Compound  Space group  System  Functional  Remark  Result
O₃ adsorbed on tetragonal SrTiO₃(001) with a hydroxylated SrO termination carrying 3.3 OH shared between two Sr atoms and 3.3 lattice OH per square nanometre  -  non-dissociative adsorption, θ = 0.83 nm⁻²  r2SCAN+rVV10  the gap nearly closes, so it's sensitive to the cell and method; the real surface's reconstruction is left out; the surface is metastable, as it has a lower form; at best metastable, as a reacted form is lower in r2SCAN+rVV10  Q_Bader(adsorbate), net -0.59 e; adsorbate-induced shift of the vacuum level 0.49 eV; magnitude of the net Hirshfeld spin moment on the adsorbate 0.58 μB
TiBr adsorbed on the Al-terminated (110) face of Al₃Ti after preadsorption of 5.7 Al(CH₃) species per nm²  -  periodic surface cell of 1.4 square nanometres  r2SCAN+rVV10//rev-vdW-DF2  the same calculation in rev-vdW-DF2 missed its lab check on clean surfaces; the layer rearranges into a lower form than its reference; the search may have missed a lower arrangement of the layer  ΔE_f (vs. Ti(s), HBr(g), H₂(g)) -2.42 eV
bixbyite In₂O₃  Ia3̄  phosphorus dopant on an oxygen site, defect charge +3, off-center P resembling an interstitial next to a vacancy, scattering by free carriers excluded, 1e20 defects per cm³, at 300 K within the RTA  PBEsol (partly with r2SCAN force constants) + T-matrix and Boltzmann transport  the same calculation in r2SCAN missed its lab check on dopants that give free carriers; the defect's scattering is probably a little low  upper cutoff frequency for 50% of the cumulative phonon thermal conductivity 1.1 THz; phonon mean free path Λ corresponding to a normalized cumulative thermal conductivity of 50% 120 nm
hydroxylated SnO₂(rutile)(110), 4.7 nm⁻² terminal / 4.7 nm⁻² bridging OH, with 4.7 nm⁻² OH → Br  -  in-plane supercell area: 1.29 nm2  r2SCAN+rVV10  sensitive to the slab's thickness  n_bb,broken per simulation cell 0
silicon-rich hydrogenated amorphous silicon nitride (SiN:H) with 13% H (modelled as Si52N56H16)  -  reaction Si-Si + H2 → Si-H + H-Si of one molecule with one Si-Si bond, at one 2.43 Å bond picked as typical, with the attacked Si bonded to 1 H, 2 N and 1 Si, and the leaving Si to 3 N and 1 Si at angles of 91°, 98° and 145° to the bond  r2SCAN on r2SCAN+rVV10 geometries  not checked against measurements; the glass is a bond-switching model  initial-state energy (molecule next to the bond) referenced to the free gas and the bare glass 0.04 eV
rearranged fluorinated wurtzite ZnO(101̄0) with surface F, after 1.5 O/nm² are each replaced by 2 F  -  reaction O(surface) + F2(g) → 2 F(surface) + 1/2 O2(g), in-plane supercell area: 1.34 nm2  r2SCAN+rVV10  not checked against measurements; a rebuilt layer, which a real surface needn't reach  mean reaction energy between zero coverage and this coverage -4.15 eV
amorphous In-Ga oxide (In:Ga = 2:1)  -  H atom (of a hydroxyl; nearest O at 0.989 and 1.83 Å; its O has In at 2.20 Å (which has 6 O), In at 2.20 Å (7 O), In at 2.48 Å (6 O)) at interstitial H (charge +1; as a hydroxyl; nearest metals In at 2.5 Å, In at 2.6 Å, Ga at 2.6 Å, In at 3.0 Å and In at 3.3 Å)  LAK on r2SCAN geometries  such values missed their lab check, which had only other elements; a learned potential made the glass  quadrupolar coupling C_Q(²H) 0.226 MHz; electric field gradient asymmetry parameter 0.03
CH₃CH₂OH* → CH₃CHOH* + H* on Cp-precovered Rh(111) (1.9 Cp/nm²)  -  periodic surface cell of 1.57 square nanometres  harmonic transition-state theory on r2SCAN+rVV10//rev-vdW-DF2  the same calculation in rev-vdW-DF2 missed its lab check on clean surfaces' barriers; the slab's lower magnetic state isn't used  200 °C forward rate constant, log10(k/s⁻¹) 7.6; 300 °C forward rate constant, log10(k/s⁻¹) 8.6; 400 °C forward rate constant, log10(k/s⁻¹) 9.3; log10(k_rev/s⁻¹) at 300 °C, per site at unit coverages 6.2
GaInO₄Zn  P2/m  defect pair of a magnesium dopant on a zinc site and a lithium dopant on a zinc site, Ga and Zn ordered in rows, charge 0, spin 1/2, about C1 symmetry, nucleus: Ga with 5 O at 1.87 to 2.11 Å, 1.91 Å from the atom with the most spin  DD-PBE0 on HSE06 geometries  the isotropic part lacks core polarization  A_iso(⁶⁹Ga) -81.3 MHz; anisotropic part (A∥ − a_iso)/2 of the ⁶⁹Ga hyperfine interaction -1.09 MHz
anatase-type TiO₂ with Ti-site co-doping by 1 La and 1 V per 16 formula units  -  lowest-energy configuration found, zero stress, space group P1  r2SCAN+rVV10  not checked against measurements  V-site ECoN 4.4; maximum atomic displacement of V relative to its ideal position 0.48 Å; average La–ligand bond length 2.311 Å; shortest La bond length 2.219 Å; La-site ECoN 5.7; maximum atomic displacement of La relative to its ideal position 0.27 Å
the Pt vacancy on Si-terminated I4/mmm Pt2Si(110)  -  ideal cut, lowest-energy termination  DFT (r2SCAN)  not checked against measurements  hTST prefactor for jumps in the [1̄10] direction 19 THz; magnitude of the imaginary frequency at the saddle point, along [1̄10] 2.4 THz
zb-ZnS(110), bare  -  etch step SF6(g) → F and SF5, at the surface (SF6 breaking its S-F bond), in-plane supercell area: 1.22 nm2  RPBE//r2SCAN+rVV10  not checked against measurements  adsorption energy before reaction (negative if bound) 0.22 eV; E_rxn at the lowest-energy site found, separated reactants → product 1.50 eV
amorphous indium gallium zinc oxide (In:Ga:Zn = 2:2:1 in atomic ratio) with interstitial hydrogen  -  realization no. 4 of the 168-atom cell, electron chemical potential at the CBM, atomic reference ½H₂  HISS  a learned potential made the glass; the activation energy is too high, to judge by measurements  E_f + E_m (lowest formation energy, long-range migration barrier), q = +1 0.69 eV
a-In-Zn-O (cation ratio In:Zn = 1:3)  -  O atom (bonded to 5 Zn; 3.78 Å from the defect) at an O vacancy (charge 0; the missing O was bonded to 2 In and 1 Zn; nearest metals Zn at 1.2 Å, In at 1.9 Å, In at 2.1 Å, Zn at 3.2 Å and Zn at 3.4 Å)  HSE06 on r2SCAN geometries  such values missed their lab check; a learned potential made the glass  ¹⁷O QCC (C_Q) 2.93 MHz
gaseous boron tribromide (BBr3)  -  Br atom (bonded to B; one of 3 alike), isolated molecular species  all-electron r2SCAN ΔSCF on r2SCAN+rVV10 geometries  -  Br 3d5/2 XPS chemical shift referenced to the Br atom bonded to H in the free HBr molecule -0.60 eV
H/diamond(111) (one H on each outermost C)  -  band of the C-H stretch of CH3 bonded to N (3 modes per cell) at the reacting site after the step C-H* + Hf(NMe2)4 → C-Hf(NMe2)3* + HNMe2, slab model with a cell area of 0.9 nm²  rev-vdW-DF2  the product may have lower forms  intensity-weighted harmonic frequency ΣI_iω_i/ΣI_i 3039 cm^-1
AlN  -  defect pair of a silicon dopant on an aluminum site and a boron dopant on an aluminum site, charge +1, C1 symmetry, atom: the defect's B, with 3 N as neighbours  DFT (r2SCAN)  -  largest principal self-force constant with all other atoms frozen 24.6 eV/Å²; self-force constant along the middle principal axis with the rest of the lattice frozen 24.4 eV/Å²; on-site force constant along the softest direction (all other atoms fixed) 11.5 eV/Å²
a-In-Zn-O (cation ratio In:Zn = 5:1)  -  O atom (neighbours In at 2.08 Å (which has 5 O), In at 2.14 Å (5 O), In at 2.17 Å (5 O); 3.99 Å from the defect) at interstitial H (charge -1; as H on metal; nearest metals In at 1.9 Å, In at 2.0 Å, Zn at 2.7 Å, In at 2.9 Å and In at 3.5 Å)  LAK ΔSCF on r2SCAN geometries  not checked against measurements; a learned potential made the glass; usually not the lowest form at this charge; includes a lasting rearrangement of the glass; without the cell's charged background, about 0.2 eV higher per unit of positive charge  O 1s chemical shift in binding energy, referenced to the average of all O sites in the defect-free film -0.34 eV
a-InGaZnO (In:Ga:Zn = 2:3:1)  -  O atom (neighbours Ga at 1.83 Å (which has 4 O), Ga at 1.84 Å (4 O), Zn at 2.06 Å (4 O)), pristine structure from quench run 1, 1 eV line broadening, absolute energy scale set by the measured peak of ZnO  LAK with a full core hole on r2SCAN geometries  not checked against measurements; a learned potential made the glass  O K-edge absorption cross section at the 1st of 2 peaks 1.19 Mb; maximum cross-section σ_max of O K-edge absorption peak 2 of 2 1.03 Mb
silicon–hydrogen bond cleavage by the HF₂⁻ ion in water for silicon modeled as a Si(SiH₃)₃-H cluster  -  no added explicit water, 1 mol L⁻¹ etchant, associative reaction path  LC-ωPBE-D3(BJ)/SMD//B3LYP-D4  this method missed its lab check; the change with temperature is unreliable; with so few waters the barrier may be far off  log10 of the reaction rate per bond in 1/s from the Eyring equation at 80 °C with 1 M etchant -1.4
MnP-type NiSi with Ti substituted on Ni sites at the (110) twin boundary  -  one impurity atom per 0.68 nm²  DFT (r2SCAN)  not checked against measurements; the fracture surfaces are metastable  solute-induced change in the work of separation per solute atom in the Rice-Wang model, solute staying where cleavage leaves it (negative = embrittling) -0.20 eV; areal change in separation energy caused by the solute, with no solute rearrangement to other sites on the fracture surface -0.05 J/m^2
clean (110) face of GeO₂ in the tetragonal rutile structure  -  etch step *OH + *OH → *O + H2O(g) (H2O forming from OH and a neighbouring OH; once the site has reacted with 2 HCl), lateral cell size: 1.07 nm²  r2SCAN+rVV10  sensitive to the slab's thickness  O-H distance at the transition state (a bond that the reaction forms) 1.27 Å; oxygen–hydrogen separation in the transition state for the bond that breaks 1.23 Å; transition-state O-Ge bond length, shorter of the two bonds broken 1.94 Å; O-Ge distance at the TS (longer of the two bonds cleaved) 2.83 Å; lower limit for the imaginary reaction-coordinate frequency of the activated complex 1382 cm^-1
AlCTi₂  P6₃/mmc  vacancy-mediated migration of yttrium, Al-site substitutional–vacancy pair, vacancy also on the Al site  DFT (r2SCAN)  this method missed its lab check; diffusion in real samples may be far faster  activation energy for diffusion including the vacancy formation energy relative to bulk aluminum 3.85 eV
amorphous HfO2 with 6.7 OH per nm²  -  surface Hf atom (bonded to 6 O, and to O of the adsorbate; 1.5 Å below the adsorbate-free surface's top heavy atom) beside intact adsorbed HCHO, coverage 0.84 per nm²  r2SCAN ΔSCF on r2SCAN+rVV10 geometries  its lab check passed, but had no case like this; one small patch, and a learned potential made the glass; at best metastable, as a reacted form is lower; a bond of the surface opens; less sure for a transition metal in a compound  Hf 4f7/2 binding energy shift relative to the substrate peak 0.89 eV; Hf 4f7/2 BE shift from the substrate line (initial-state part only) 0.60 eV; Hf 4f7/2 core-level shift from the substrate line (final-state part only) 0.29 eV